{"formula": "TiNb5C3N3", "sg": "Cm", "case": "O incorporated on the C sublattice (site 2 of 3), 16.7% O-doped", "xc": "DFT-PBE", "lattice parameter a [Å]": 13.68, "b-axis lattice constant [Å]": 3.130, "unit cell dimension c [Å]": 6.294, "mean dopant-site bond length (CN = 6) [Å]": 2.340, "per-atom volume change ΔV/V_0 [%]": 0.184}